formula; system; method; remark; ΔE_B(In 3d) with respect to the pristine-film In average [eV]
amorphous InGaZnO4; "In atom (with a share of the trapped electrons; neighbours O at 2.18, 2.19, 2.21, 2.24 and 2.40 Å; nearest metal In at 2.81 Å; 5.38 Å from the defect) at interstitial H (charge -1; as a hydroxyl; nearest metals Zn at 2.2 Å, Zn at 2.3 Å, Ga at 2.4 Å, In at 2.7 Å and In at 3.0 Å)"; HSE06 ΔSCF on r2SCAN geometries; "not checked against measurements; a learned potential made the glass; it may ionize in a larger cell; metals trap two of the electrons, and in HSE06 such forms are almost never as stable as charge +1; includes a lasting rearrangement of the glass; without the cell's charged background, about 0.2 eV higher per unit of positive charge"; -0.64